DFT results

According to HSE06 on r2SCAN+rVV10 geometries, an M-phase (P21/c) HfO2 (001) film with 6 layers of metal ions and vacuum on both sides (with 1 × (O replaced by NH) on each face per 26 Å² cell) (remark: not checked against measurements) has a surface formation energy (mean of both faces, relative to the crystal and free NH3 and H2O at 0 K) of 2.22 J m⁻², an energy with respect to the bulk monoclinic (P21/c) phase and isolated NH3 and H2O molecules at 0 K of 609.5 meV per cation and a reaction energy relative to the bare film per O replaced by NH, with NH3 consumed and H2O released (negative if favorable) of 1.004 eV.
At the rev-vdW-DF2 level, interstitial H in the subsurface of Co/Si-terminated CoSi(100) (the most weakly bound atom of an adsorbed layer of 10.3 H atoms/nm² (8 per cell), with the others left on the surface, most stable site 2.15 to 4.3 Å deep) (remark: metastable, as a structure with two adatoms bonded lies lower) shows a Δz of H from the topmost clean-surface atoms (positive outward) of -3.87 Å, a H–Co NN distance of 1.66 Å, a H–Si NN distance of 2.10 Å, a distance between H and its nearest H neighbour in the adsorbed layer of 5.75 Å and a partial charge on H from Bader analysis of -0.24 e.
According to r2SCAN-D4//ωB97X-D3(BJ), the dissociation of gaseous GeH(NH2)3 into GeH(NH2)2 and NH2 (remark: not checked against measurements) has a bond dissociation energy D_0 of 3.42 eV.
According to LAK on r2SCAN geometries, a Zn atom (bonded to 4 O; 2.38 Å from the defect) at interstitial H (charge -1; as a hydroxyl; nearest metals Zn at 2.2 Å, Zn at 2.4 Å, Zn at 2.4 Å, Zn at 2.4 Å and Zn at 2.4 Å) in In-Zn-O in the amorphous phase (In:Zn at. ratio 1:3) (remark: such values missed their lab check; a learned potential made the glass; it may ionize in a larger cell; metals trap two of the electrons, and in HSE06 such forms are almost never as stable as charge +1) has a C_Q (e²qQ/h) of ⁶⁷Zn of -19.1 MHz.
At the DFT-r2SCAN level, scandium-doped zinc blende GaN, 25 at.% on the cation sublattice (stress-free, one quasi-random Ga36Sc12N48 cell) (remark: not checked against measurements) shows a relative energy with respect to the wurtzite phase of 51.6 meV per formula unit.
According to rev-vdW-DF2, HBr on the Ru(0001) surface covered by one monolayer of H occupying fcc threefold hollows (coverage 0.99 per nm², intact) (remark: not checked against measurements) has a binding energy to the surface (negative if bound) of -0.18 eV.
At the RPBE//r2SCAN+rVV10 level, a rearranged form of fluorinated monoclinic ZrO2(-111), with F, after replacing 2.3 O per nm² by 2 F each (1.33 nm² cell) (remark: a rebuilt layer, which a real surface needn't reach) shows a shift of the vacuum level from the unmodified surface, relative to the potential deep in the slab of -0.29 eV.
At the r2SCAN+rVV10 level, perovskite SrTiO3 with 2 Nb for Ti and 1 Sr vacancy in 8 formula units (lowest arrangement found, stress-free, space group P2) (remark: not checked against measurements) shows an effective coordination number of Nb of 5.9, a maximum displacement d_max of Nb from its ideal site of 0.10 Å, an average length of the bonds to titanium of 1.947 Å, a shortest Ti bond length of 1.835 Å, an effective coordination number of Ti of 5.8 and a maximum displacement d_max of Ti from its ideal site of 0.16 Å.
According to r2SCAN + harmonic transition-state theory, an ordinary bond between two Si atoms near the boundary between SiO2 and Si0.5Ge0.5(001) epitaxially strained to Si (1.6 Å into the Si0.5Ge0.5 from interface 1, total charge 0, reaction: Si-Si + H2 → Si-H + H-Si) (remark: one path at one site in one model; the reactants have a lower arrangement; only H's modes are counted; no tunnelling; not checked against measurements) has a deuterium kinetic isotope effect (k_H/k_D) on the forward rate constant at 125 °C of 2.8 and a deuterium kinetic isotope effect (k_H/k_D) on the forward rate constant at 400 °C of 2.3.
According to DFT-HSE06, Au on Si's site in alpha-quartz SiO2 [P3221] (charge 0, spin 1/2, about C1 symmetry, nucleus: Si with 4 O at 1.60 to 1.65 Å, 4.81 Å from the atom with the most spin) (remark: the isotropic part lacks core polarization) has a ²⁹Si A-tensor principal component of least magnitude of 13.9 MHz, an intermediate-magnitude principal value of the ²⁹Si hyperfine tensor of 15.0 MHz and a largest-magnitude principal value of the ²⁹Si hyperfine tensor of 15.1 MHz.
According to r2SCAN+rVV10 on rev-vdW-DF2 geometries, an ordered monolayer of the thiol C11H24S (R-SH → RS* + ½ H2, R = undecyl) on Mo(110) (clean surface) (4.09 molecules per nm², 2 per cell) (remark: not checked against measurements) has an average reaction energy per adsorbate (uncoated surface and gas as reference, negative = favourable) of -3.52 eV and a substrate workfunction (WF) before SAM deposition of 4.77 eV.
At the rev-vdW-DF2 level, a vacancy of Mo in free-standing monolayer 2H-MoTe2 (remark: such values missed their lab check) shows a (2−/1−) thermodynamic transition level above the valence band edge of 1.50 eV, a (2−/1−) thermodynamic transition level below the conduction band edge of -0.39 eV and a (-1/-2) charge transition level relative to the vacuum level of -3.58 eV.
According to r2SCAN on HSE06 geometries, interstitial vanadium in c-silicon (charge +2, spin 3/2, about Td symmetry, nucleus: Si with 4 Si at 2.36 to 2.42 Å and 1 V at 2.76 Å, 2.76 Å from the atom with the most spin, mean of 6 alike) (remark: the isotropic part lacks core polarization) has a ²⁹Si isotropic hyperfine coupling constant of -2.17 MHz and an anisotropic ²⁹Si hyperfine constant b (A∥ = a + 2b) of -3.40 MHz.
At the harmonic transition-state theory on r2SCAN+rVV10//rev-vdW-DF2 level, the elementary step SiCl3N(CH3)2* + * → SiCl2N(CH3)2* + Cl* on Mo3Si(110) with Si termination (remark: the same calculation in rev-vdW-DF2 missed its lab check on barriers; an adsorbed state has a lower form, perhaps behind a barrier) shows a log₁₀ of the forward rate constant k_f (s⁻¹) at 200 °C of 6.1, a log₁₀ of the forward rate constant k_f (s⁻¹) at 300 °C of 6.9 and a log₁₀ of the forward rate constant k_f (s⁻¹) at 400 °C of 7.5.
According to B2GP-PLYP-D3(BJ)//ωB97X-D3(BJ), gas-phase CH2(SiCl3)2 fragmenting into SiCl3CHSiCl3 and atomic hydrogen (parent molecule: bis(trichlorosilyl)methane) (remark: not checked against measurements) has a bond dissociation energy D_0 of 4.19 eV.
According to r2SCAN+rVV10, polar orthorhombic (Pca21) HfO2 with Sr on 3.12% of the cation sites and compensating vacancies on 1.56% of the O sites ((111) film at 0% biaxial strain, one quasi-random Hf31SrO63 cell) has a volume/cation of 33.36 Å^3, a mean polar displacement of the anions from their fluorite sites of 0.281 Å and a half the trace of the in-plane stress tensor (tensile positive) of 0.0 GPa.
At the DFT-PBEsol level, Ca/Ti co-substituted wurtzite AlN with cation-site fractions of 8.33% Ca and 8.33% Ti (stress-free, one quasi-random Al40Ca4Ti4N48 cell, uniform polarization reversal through the layered hexagonal structure) (remark: not checked against measurements) shows a polarization reversal barrier of 146.2 meV per formula unit, a relative energy of the reversed state (initial state = 0, dopants not redistributed) of 13.8 meV per formula unit and a P_s = ΔP/2 along the c axis of 125.7 μC cm⁻².
According to DFT-HSE06, Cd_Zn in sphalerite zinc telluride (neutral) (remark: a lower structure may have been missed; this charge state may not be the stable one) has a separation between the cadmium atom and each of its 4 nearest tellurium atoms of 2.79 Å and a stretching force constant between cadmium and each of its 4 nearest tellurium atoms of 4.0 eV/Å².
According to DFT-r2SCAN, the 12 O atoms (those within 4 Å of the defect) at an O vacancy (charge 0; the missing O was bonded to 2 In and 2 Zn; nearest metals In at 1.8 Å, In at 2.2 Å, Zn at 2.4 Å, Zn at 3.0 Å and Zn at 3.4 Å) in a-InGaZnO (In:Ga:Zn = 1:1:4) (remark: not checked against measurements; a learned potential made the glass; it may ionize in a larger cell) has an average initial-state O 1s core-level binding energy shift relative to the same atoms in the defect-free structure of 0.08 eV.
At the DFT-r2SCAN level, Ag migration by the vacancy mechanism in Al3Sc [Pm-3m] (on Al's site, paired with a vacancy of Al, rich limits set by the pure elements or spontaneous vacancies, ignoring other compounds) (remark: this method missed its lab check; diffusion in real samples may be far faster) shows an activation energy for diffusion including vacancy formation in the aluminum-rich limit of 2.68 eV and an activation energy for diffusion including vacancy formation in the scandium-rich limit of 2.03 eV.
At the PBEsol on rescaled r2SCAN geometries level, a free-standing 0.94 nm diameter [111] nanowire of TiN [Fm-3m] (54 atoms per repeat, as Ti27N27) (remark: functionals differ widely on its moments) shows a largest local magnetic moment on any atom of 0.17 μB, a minimum local magnetic moment (negative if antiparallel to the largest) of -0.01 μB and a Σμ_i over all atoms in the 54-atom cell of 2.05 μB.
At the CCSD(T)//ωB97X-D3(BJ) level, gaseous VO(OH)3 (name: trihydroxooxovanadium) (remark: not checked against measurements; a large triples correction) shows a vertical first electron affinity of 0.26 eV, an EA (adiabatic) of 1.32 eV and a vertical detachment energy (VDE) of the anion of 2.33 eV.
At the ωB97M-V//ωB97X-D3(BJ) level, gaseous ZrCl3(OSiMe3) (name: trichloro(trimethylsiloxo)zirconium) shows an E(cation//cation) − E(cation//neutral) of -1.04 eV and an anion energy change on optimisation from the neutral molecule's geometry of -0.80 eV.
At the HISS level, an O vacancy near the interface of SiO2 on Si(001) under 1.5% biaxial tension (2.7 Å into the amorphous SiO2 from interface 1, at a site bonded to 2 Si, Fermi level at the VBM of Si, against O2 molecules) (remark: one site in one model; not checked against measurements) shows a ΔE_f, charge state +1 of 8.99 eV and a ΔE_f, charge state 0 of 5.98 eV.